We ran r2SCAN0 on kesterite copper zinc tin sulphide and found that its computed largest eigenvalue gap in the neighborhood of the Fermi level is 2.182 eV and its computed E_LUMO − E_HOMO is 2.182 eV.
When Cd_In in InGa2Al3As6 (indium gallium aluminum arsenide) [Pmm2] (1 of 4 replaced) is calculated with HSE06, the computed largest eigenvalue gap in the neighborhood of the Fermi level is 1.224 eV and the computed E_LUMO − E_HOMO is 0.000 eV.
We ran HSE06 on a sheet of CrPS3Te and found that its computed largest eigenvalue gap in the neighborhood of the Fermi level is 1.925 eV, its computed E_LUMO − E_HOMO is 1.925 eV and its maximum spin magnetic moment on a single atom is 3.102 Bohr magnetons.
When Ba1 I1 O6 Tl1 [P312] is calculated with MN15, the computed largest eigenvalue gap in the neighborhood of the Fermi level is 5.022 eV and the computed E_LUMO − E_HOMO is 5.022 eV.
We ran r2SCAN+rVV10 on O_i^{0} in Ba2ZnN2 (barium zinc nitride) [I4/mmm] (25 atoms/cell) and found that its computed largest eigenvalue gap in the neighborhood of the Fermi level is 0.521 eV and its computed E_LUMO − E_HOMO is 0.000 eV.
We ran GW (G₀W₀@PBEsol) on Ag1 C1 N1 O1 [P21/m] and found that its computed largest eigenvalue gap in the neighborhood of the Fermi level is 3.594 eV and its computed E_LUMO − E_HOMO is 3.594 eV.
When Cd4 Mg2 S1 Se5 [Pm] is calculated with r2SCAN0, the computed largest eigenvalue gap in the neighborhood of the Fermi level is 3.063 eV and the computed E_LUMO − E_HOMO is 3.063 eV.
When Zn10S2TeSe7 [P1] (close pair) is calculated with HSE06, the computed largest eigenvalue gap in the neighborhood of the Fermi level is 2.311 eV and the computed E_LUMO − E_HOMO is 2.311 eV.
We ran HISS on Se substituting for S in Mg2CuGaS4 [I-42m] (1 in 16) and found that its computed largest eigenvalue gap in the neighborhood of the Fermi level is 3.603 eV and its computed E_LUMO − E_HOMO is 3.603 eV.
We ran r2SCAN+rVV10 on Vac_O^{0} (next to 1 Mn and 2 Pt) in a sheet of MnPt3O8 (manganese platinum oxide) (36 atoms/cell) (remark: not the ground state) and found that its computed largest eigenvalue gap in the neighborhood of the Fermi level is 1.072 eV and its computed E_LUMO − E_HOMO is 1.072 eV.
We ran HSE06 on Hg3 Se2 Te4 Zn3 [Pmm2] and found that its computed largest eigenvalue gap in the neighborhood of the Fermi level is 0.627 eV and its computed E_LUMO − E_HOMO is 0.627 eV.
When Al3 As2 In3 P4 [P3m1] is calculated with DD-PBE0, the computed largest eigenvalue gap in the neighborhood of the Fermi level is 1.628 eV and the computed E_LUMO − E_HOMO is 1.628 eV.
When Al_In^{0} in InGa2AlAs4 (indium gallium aluminum arsenide) [Pmm2] (32 atoms/cell) is calculated with GW (G₀W₀@HSE06), the computed largest eigenvalue gap in the neighborhood of the Fermi level is 1.576 eV and the computed E_LUMO − E_HOMO is 1.576 eV.
When Cd4 S4 Se1 Zn1 [Imm2] is calculated with HSE12s, the computed largest eigenvalue gap in the neighborhood of the Fermi level is 2.074 eV and the computed E_LUMO − E_HOMO is 2.074 eV.
We ran HSE06 on Va_O^{0} (site 4 of 6) in Bi4V2O11 (bismuth vanadium oxide) [P-1] (34 atoms/cell) and found that its computed largest eigenvalue gap in the neighborhood of the Fermi level is 2.883 eV and its computed E_LUMO − E_HOMO is 2.883 eV.
We ran HSE06 on CdZn3SnO6 [R3m] and found that its computed largest eigenvalue gap in the neighborhood of the Fermi level is 1.375 eV and its computed E_LUMO − E_HOMO is 1.375 eV.
When Ba2SnTiO6 (barium tin titanium oxide) [Fm-3m] is calculated with mBJ, the computed largest eigenvalue gap in the neighborhood of the Fermi level is 3.580 eV and the computed E_LUMO − E_HOMO is 3.580 eV.
We ran DD-RSH-CAM on Sb substituting for Ti in Hf4TiS10 [P-3m1] (1 in 4) and found that its computed largest eigenvalue gap in the neighborhood of the Fermi level is 0.364 eV and its computed E_LUMO − E_HOMO is 0.000 eV.
When undoped SiO2 (hexagonal, P3121) is measured, the band gap is 8.9 eV (direct). We ran HSE06 on Au_Si in alpha-quartz silicon(IV) oxide [P3221] (Au doping level: 8.33%) and found that its computed largest eigenvalue gap in the neighborhood of the Fermi level is 2.804 eV, its computed E_LUMO − E_HOMO is 1.139 eV, its M_tot per cell is 1 Bohr magnetons and its maximum spin magnetic moment on a single atom is 0.292 Bohr magnetons.
When Vac_Ag^{0} (site 1 of 2) in Ag2 Br6 Na1 Sb1 [R3] (30 atoms/cell) is calculated with PBEsol, the computed largest eigenvalue gap in the neighborhood of the Fermi level is 1.951 eV and the computed E_LUMO − E_HOMO is 0.000 eV.
When As2Te3 (amorphous) is measured, the optical gap is 0.83 eV (300 K, liquid quenched). We ran evGW0@r2SCAN on β-As2Te3 [R-3m] (remark: doubtful) and found that its computed largest eigenvalue gap in the neighborhood of the Fermi level is 0.432 eV and its computed E_LUMO − E_HOMO is 0.432 eV.
We ran DD-RSH-CAM on Cd3 Se2 Te2 Zn1 [Pm] and found that its computed largest eigenvalue gap in the neighborhood of the Fermi level is 1.721 eV and its computed E_LUMO − E_HOMO is 1.721 eV.
When CdCN2 (cadmium carbodiimide) [R-3m] is calculated with HSE06+SOC, the computed largest eigenvalue gap in the neighborhood of the Fermi level is 3.728 eV and the computed E_LUMO − E_HOMO is 3.728 eV.
We ran DD-r2SCANH on CsVF3 [Pm-3m] and found that its computed largest eigenvalue gap in the neighborhood of the Fermi level is 7.109 eV, its computed E_LUMO − E_HOMO is 7.109 eV and its maximum spin magnetic moment on a single atom is 2.513 Bohr magnetons.
When BaV3O8 (barium vanadium oxide) [P21/m] is calculated with HISS (remark: doubtful), the computed largest eigenvalue gap in the neighborhood of the Fermi level is 3.921 eV.
We ran DD-RSH-CAM on Vac_O^{0} (next to 2 Pt and 1 Sn) in SnPtO4 (tin platinum oxide) [P2/m] (24 atoms/cell) and found that its computed largest eigenvalue gap in the neighborhood of the Fermi level is 1.908 eV and its computed E_LUMO − E_HOMO is 1.908 eV.
When SnO2 (P42/mnm) is measured, the band gap is 3.5 eV (rutile). We ran rev-vdW-DF2 on rutile tin(IV) oxide and found that its computed largest eigenvalue gap in the neighborhood of the Fermi level is 1.071 eV and its computed E_LUMO − E_HOMO is 1.071 eV.
When a B atom occupying a Zn lattice site (site 1 of 2) in BeZn3S4 [I-42m, No. 121] (substitution level 1/15) is calculated with r2SCAN+SOC, the computed largest eigenvalue gap in the neighborhood of the Fermi level is 3.307 eV and the computed E_LUMO − E_HOMO is 0.000 eV.
We ran revTPSS on Ga_Sn (next to 3 Se and 3 Te) in Pb5 Se2 Sn2 Te5 [Cm] (1 of 6 replaced) and found that its computed largest eigenvalue gap in the neighborhood of the Fermi level is 0.345 eV and its computed E_LUMO − E_HOMO is 0.000 eV.
When Ga7AlAs8 (gallium aluminum arsenide) [Fmm2] is calculated with LDA, the computed largest eigenvalue gap in the neighborhood of the Fermi level is 0.561 eV and the computed E_LUMO − E_HOMO is 0.561 eV.
When Ga_In in perovskite lanthanum indium oxide (Ga doping level: 12.5%) is calculated with DD-r2SCANH, the computed largest eigenvalue gap in the neighborhood of the Fermi level is 5.362 eV and the computed E_LUMO − E_HOMO is 5.362 eV.
When Cl_S in LaAuS2 (lanthanum gold sulfide) [Pnnm] (1 of 16 replaced) is calculated with HSE06, the computed largest eigenvalue gap in the neighborhood of the Fermi level is 2.286 eV and the computed E_LUMO − E_HOMO is 0.000 eV.